DFT results

## 2H-SnS2 (space group No. 164)
PBEsol on HSE06 bands with spin–orbit coupling results
electron mobility averaged over all directions at 300 K: 73.82 cm2/V·s
mobility of electrons within the basal plane at T = 300 K: 78.12 cm2/V·s
μe,∥c (300 K): 65.23 cm2/V·s
μp at 300 K (isotropic average): 17.49 cm2/V·s
basal-plane hole mobility at 300 K: 5.978 cm2/V·s
hole mobility along the c axis at 300 K: 40.50 cm2/V·s
experiment: electron mobility 46 cm²/(V s) (single crystal, 298 K, n-type, vapor transport, annealed 500 C in <1 atm sulfur), electron mobility 50 cm²/(V s) (single crystal), electron mobility 18 cm²/(V s) (Hall mobility, n-type)